First-principles data

## α-cristobalite SiO2 (101) with silanol number αOH = 4.9 nm⁻² (single silanols), surface O atom (bonded to Si, and to Mo of the adsorbate; 0.3 Å below the adsorbate-free surface's top heavy atom) beside the adsorbed product of the step O-MoCl2(OH)2* + H2O → O-MoCl(OH)3* + HCl (earlier: MoCl5 binds at O-H and loses Cl as HCl, then H2O replaces the grafted group's Cl with OH, releasing HCl (twice)), coverage 0.61 per nm²
r²SCAN on r²SCAN+rVV10 geometries results
remark: the product may have lower forms
Bader charge of O (ground state): -1.40 e
Bader charge of O (with the core hole, counting its charge): -0.84 e

## monoclinic HfO2 (No. 14), Cu(i) center, charge +3
r2SCAN results
Bader charge of O (one atom 3.4 Å from the defect's centre): -1.35 e
Bader charge of O (mean over 2 atoms 4.1 Å from the defect's centre): -1.34 e

## c-In2O3, W(In) center, charge +3, on the In site with 6 O at 2.13 to 2.23 Å
r2SCAN results
Bader charge of O (mean over 4 atoms 1.9 Å from the defect's centre): -1.18 e
Bader charge of O (mean over 2 atoms 2.1 Å from the defect's centre): -1.27 e
Bader charge of In (mean over 6 atoms 3.4 Å from the defect's centre): 1.93 e
Bader charge of O (mean over 2 atoms 3.8 Å from the defect's centre): -1.27 e
Bader charge of In (one atom 3.9 Å from the defect's centre): 1.94 e

## HfZrO4 (Pc), Al on Hf's site next to a vacancy of O, polar orthorhombic phase, Hf and Zr in alternate (001) planes, charge +1, on the O site with 2 Hf at 2.04 to 2.13 Å and 1 Zr at 2.17 Å, atom: O with 1 Al at 1.90 Å, 1 Hf at 2.10 Å and 1 Zr at 2.23 Å, 1.9 Å from the defect
r2SCAN results
Bader charge of O (ground state): -1.45 e
change in the Bader charge of O (from the perfect crystal): -0.13 e

## ZnO, nearest-neighbor S(O)–Vac(Zn) pair, charge -2, atom: O with 3 Zn at 1.88 to 1.89 Å, 2.3 Å from the defect
r2SCAN results
Bader charge of O (ground state): -1.25 e
change in the Bader charge of O (from the perfect crystal): 0.02 e

## beta-Ga2O3 (No. 12), nearest-neighbor C(O)–F(O) pair, charge +1, on the O site with 3 Ga at 1.84 to 1.94 Å
r2SCAN results
Bader charge of O (one atom 3.5 Å from the defect's centre): -1.29 e
Bader charge of O (one atom 3.7 Å from the defect's centre): -1.30 e
Bader charge of O (one atom 3.8 Å from the defect's centre): -1.30 e
Bader charge of Ga (one atom 4.0 Å from the defect's centre): 1.90 e
Bader charge of Ga (one atom 4.6 Å from the defect's centre): 1.97 e

## amorphous Al2O3 sandwiched between Mo(110) electrodes with 6.2 additional O atoms/nm², O atom (bonded to 4 Al at 1.79 to 2.13 Å; 3.4 Å into the amorphous Al2O3 from the electrode's outer plane) in a stack
r2SCAN results
remark: one small model of the interface; the stack has a lower, rebuilt form
Bader charge of O (ground state): -1.74 e
gain of electrons on the atom with a core hole (in the bands within about 1 eV of the Fermi level): 0.00

## alpha-Al2O3 (R-3c), Ta on Al's site, charge +2
r2SCAN results
Bader charge of O (mean over 3 atoms 1.9 Å from the defect's centre): -1.45 e
Bader charge of O (mean over 3 atoms 2.0 Å from the defect's centre): -1.53 e
Bader charge of Al (one atom 2.8 Å from the defect's centre): 2.50 e
Bader charge of Al (mean over 3 atoms 2.9 Å from the defect's centre): 2.51 e
Bader charge of O (mean over 3 atoms 3.2 Å from the defect's centre): -1.67 e
Bader charge of Al (mean over 2 atoms 3.3 Å from the defect's centre): 2.51 e

## clean (110)-oriented RuAl surface, O atom (in Cl2MoO2; bonded to Mo, and to Al of the surface) of reacted MoO2Cl2 (split into Cl2MoO (on Al and Ru) and O (on Al and Ru)), coverage 1.00 per nm²
r²SCAN on r²SCAN+rVV10 geometries results
remark: other products may be lower
Bader charge of O (ground state): -1.12 e
Bader charge of O (with the core hole, counting its charge): -0.77 e
adsorbate's gain of Bader electrons with the core hole (which overstates the charge transfer): 0.81

## Mo(110), with half a layer of O in threefold hollows (2×1), O atom (in C4H10AlO; bonded to C and Al, and to Mo of the surface) of reacted AlMe2(OiPr) (split into C4H10AlO (on Mo and O) and CH3 (on Mo)), coverage 0.89 per nm²
r²SCAN on r²SCAN+rVV10 geometries results
remark: other products may be lower
Bader charge of O (ground state): -1.35 e
Bader charge of O (with the core hole, counting its charge): -0.82 e
adsorbate's gain of Bader electrons with the core hole (which overstates the charge transfer): 0.36

## Si(100)-(2×1), with one Cl on each dimer atom, O atom (in O4Ru; bonded to Ru, and to 2 Si of the surface; O-Ru 2.17 Å, O-surface Si 1.67 to 1.68 Å; one of 2 alike) of reacted RuO4 (split into Ru (on Si) and 4 × O (on Si)), coverage 0.85 per nm²
r²SCAN on r²SCAN+rVV10 geometries results
remark: other products may be lower
Bader charge of O (ground state): -1.58 e
Bader charge of O (with the core hole, counting its charge): -0.97 e
adsorbate's gain of Bader electrons with the core hole (which overstates the charge transfer): 0.44

## ZnGaInO4 (No. 10), nearest-neighbor W(In)–Vac(Zn) pair, Ga and Zn ordered in rows, charge +1, on the In site with 6 O at 2.17 to 2.23 Å
r2SCAN results
Bader charge of O (one atom 1.1 Å from the defect's centre): -1.06 e
Bader charge of O (one atom 1.5 Å from the defect's centre): -1.17 e
Bader charge of O (mean over 2 atoms 2.6 Å from the defect's centre): -1.19 e
Bader charge of Zn (one atom 2.9 Å from the defect's centre): 1.35 e
Bader charge of Ga (one atom 2.9 Å from the defect's centre): 1.94 e
Bader charge of O (one atom 3.0 Å from the defect's centre): -1.25 e